DFT results

compound & space group & functional & ħω_ph at 50% of cumulative ρ(77 K) [meV] \\
\hline
La5PtSe4 & I4/mmm & PBEsol + spin-orbit coupling & 9.8 \\
BiScZr & P4/nmm, No. 129 & r²SCAN & 11 \\
Sr2CuGe3 & Fmmm & r²SCAN & 12 \\
Al$_{5}$Ba$_{5}$Pb & P-6m2, No. 187 & r²SCAN & 8.8 \\
ScRhSb & F-43m & r²SCAN & 16 \\
Ti2InN & P63/mmc & r²SCAN & 18 \\
TaW & Cm & PBEsol + spin-orbit coupling & 17 \\
D022 HfGa3 & I4/mmm & r²SCAN & 13 \\
InRh$_{4}$Sc$_{3}$ & R-3m, No. 166 & r²SCAN & 16 \\
perovskite-type BRh$_{3}$Sc & - & r²SCAN & 15 \\
Al$_{3}$C$_{4}$Y$_{5}$ & P4/mbm, No. 127 & r²SCAN & 18 \\
Nb4Co4Si7 & I4/mmm & r²SCAN & 21 \\